DFT results

- CrNaGeS<sub>4</sub> (space group Pm): r²SCAN electron DOS mass 1.00 m0, smallest principal value of the conduction-band effective mass tensor 0.70 m0, heaviest principal electron mass 2.08 m0, CB to CB+1 separation ΔE at the CBM k-point 1.54 eV, hole density-of-states effective mass 4.39 m0, hole effective mass in the lightest direction 0.49 m0
- RhOCl (space group Pmmn): r2SCAN+D4 electron DOS mass 2.36 m0, minimum interband spacing to the next-higher band over near-edge electron states 0.10 eV, smallest principal value of the conduction-band effective mass tensor 0.34 m0, heaviest principal electron mass 5.78 m0, CB to CB+1 separation ΔE at the CBM k-point 0.32 eV, hole density-of-states effective mass 0.84 m0